[r2SCAN meta-GGA] inverse perovskite Ca3OPb: mean electron effective mass = 0.10 electron masses
[r²SCAN+rVV10] CuGa2LiTe4 (space group I-4, #82): elastic constant (C11) = 61.1 GPa, elastic constant (C12) = 33.4 GPa, elastic constant (C13) = 35.3 GPa, elastic constant (C33) = 62.6 GPa, elastic constant (C44) = 27.0 GPa, elastic constant (C66) = 27.6 GPa
[r²SCAN+rVV10] F2ORu (space group Immm, #71): electrons per atom (filled shells, Ru 4d) = 5.8, band centre from the valence band top (filled shells, Ru 4d) = -3.37 eV, electrons per atom (filled shells, O 2p) = 4.7, band centre from the valence band top (filled shells, O 2p) = -4.56 eV, electrons per atom (filled shells, F 2p) = 5.5, band centre from the valence band top (filled shells, F 2p) = -5.53 eV
[r2SCAN meta-GGA] Pd3Si4Zr2 (space group Cmce, #64): states at the Fermi level = 0.37 per eV per atom
[r2SCAN meta-GGA] AuFe2NNi (space group P4/mmm, #123): resistivity times mean free path along worst axis = 33.2 ×10⁻¹⁶ Ω m²
[r2SCAN meta-GGA] Rh2Pt (space group Immm): states at the Fermi level = 1.52 per eV per atom
[r²SCAN shifted to the HSE06 gap] ZnAl2B28 (space group P1): refractive index at 589 nm (at 37° from c) = 3.30, refractive index at 589 nm (at 17° from a) = 3.38, refractive index at 589 nm (at 22° from b) = 3.42
[r²SCAN+U] Ca2NiO6W (space group C2/m, #12): energy above hull = 21 meV/atom, density = 6.01 g/cm³
[HSE06 hybrid DFT] RuS6V3 (space group P-1, #2): calculated band gap = 0.0 eV
[r2SCAN meta-GGA] CoFe6Rh5 (space group Immm, #71): mean Bader charge (Fe) = 0.61 e, mean Bader charge (Co) = -0.10 e, mean Bader charge (Rh) = -0.71 e
[r2SCAN meta-GGA] BO8PPb4 (space group P21/c, #14): electron mass (at 2° from the normal to the bc plane) = 0.49 m_e, electron mass (at 2° from c) = 1.1 m_e, electron mass (along b) = 3.2 m_e
[r2SCAN meta-GGA] HoCu4Cd (space group F-43m): electrons per atom (filled shells, Ho 5d) = 2.7, band centre from the Fermi level (filled shells, Ho 5d) = -2.74 eV, electrons per atom (filled shells, Cu 3d) = 9.8, band centre from the Fermi level (filled shells, Cu 3d) = -3.12 eV, electrons per atom (filled shells, Cd 4d) = 9.9, band centre from the Fermi level (filled shells, Cd 4d) = -9.19 eV
[r2SCAN meta-GGA] BaIrAl9 (space group P63/mmc): reflectance (450 nm) = 62 %, reflectance (550 nm) = 63 %, reflectance (633 nm) = 62 %, reflectance (650 nm) = 62 %
[r2SCAN meta-GGA] Ir3Mn (space group Pmmm, #47): sizes of spin moments (with spin-orbit coupling, Mn) = 3.47 μB
[r²SCAN+rVV10] Mo2Se4Te2W (space group P3m1, #156): mean Bader charge (W) = 1.20 e, mean Bader charge (Mo) = 0.85 e, mean Bader charge (Te) = -0.30 e, mean Bader charge (Se) = -0.58 e
[r²SCAN+rVV10] Cs3S3SbSe (space group R3c, #161): volume = 37 Å³ per atom
[r²SCAN+rVV10] C10H10N4O (space group Cc, #9): electron mass (at 2° from [101]) = 15 m_e
[r2SCAN meta-GGA] CaH6NaY (space group P-6, #174): formation energy = -0.6 eV per atom
[r2SCAN meta-GGA] H3K3Pd (space group P42/mnm, #136): gap slope with pressure = 4.7 meV/GPa, calculated gap slope with log volume = -0.08 eV, hydrostatic bulk modulus = 16.6 GPa
[r²SCAN+rVV10] Br12CuLa7 (space group R-3, #148): plasma frequency = 1.05 eV, rms Fermi velocity = 1.78 ×10⁵ m/s, resistivity times mean free path = 91.4 ×10⁻¹⁶ Ω m², lowest plasma frequency = 0.54 eV, highest plasma frequency = 1.65 eV, resistivity times mean free path along best axis = 41.5 ×10⁻¹⁶ Ω m²
[r2SCAN meta-GGA] Au3Ge4PtSr2 (space group P-4m2, #115): unscreened plasma energy of free electrons = 5.04 eV, least unscreened plasma energy over polarisations = 3.33 eV, lowest plasmon = 13.04 eV, plasmonic quality −ε1/ε2 at 633 nm = 0.45, sunlight absorbed by an opaque piece = 37 %, daylight through a 10 nm film = 35 %
[r2SCAN meta-GGA] Cl18Nb6SrTl2 (space group R-3, #148): field gradient Vzz (Tl) = 4.19 ×10²¹ V/m², field gradient's asymmetry (Tl) = 0.00, field gradient Vzz (Sr) = 0.087 ×10²¹ V/m², field gradient's asymmetry (Sr) = 0.00, quadrupole coupling size (Sr) = 0.643 MHz, highest NQR line (Sr) = 0.107 MHz
[r2SCAN meta-GGA] Hf2Rh (space group Fd-3m, #227): field gradient Vzz (Rh) = 9.90 ×10²¹ V/m², field gradient's asymmetry (Rh) = 0.00
[r2SCAN meta-GGA] AcCuO6Os (space group P1, #1): electron density of states mass = 4.5 m_e, effective density of conduction states at 300 K = 2.4e+20 per cm³, distance to the next conduction band of its spin = 0.06 eV, hole mass = 11 m_e, hole density of states mass = 9.9 m_e, effective density of valence states at 300 K = 7.8e+20 per cm³